Computed values

At the r²SCAN level, the (101) surface of Sc2Mg2AgAu2Zn (space group P-4m2) (ending in half a plane of AgZn over 2 Sc and, on the other side, ending in half a plane of AgZn over 2 Mg) shows a γ_avg of 1.27 J/m2 and an average tensile surface stress (τ_11 + τ_22)/2 of 1.3 N/m.
At the r2SCAN+rVV10 level, a (001)-oriented monoclinic BiAsSe surface (space group C2/m, #12) (Se-terminated, with Bi beneath) shows a vacuum work function of 4.86 eV.
At the RPA+ on r2SCAN's orbitals level, P diffusing interstitially in rutile TiO₂ (q=+5) (remark: In r2SCAN a form with the displaced host atom further from the guest, or the host further rearranged, lies up to 0.5 eV below the lowest compact form; this method missed its lab check) shows a ΔE_m ([0 0 1] direction) of 0.66 eV.
According to r2SCAN+U, a random alloy of Ca0.75Y0.25VO3 (space group Pnma) has a ΔE_f of -3.04 eV atom⁻¹.